Within HSE06, Sn-site vanadium in inverse spinel Mg2O4Sn (Imma) is found to have a transition level above valence band (+1/0) of 1.34 eV, a transition level below conduction band (+1/0) of 3.14 eV, a transition level above valence band (0/-1) of 3.50 eV and a transition level below conduction band (0/-1) of 0.97 eV.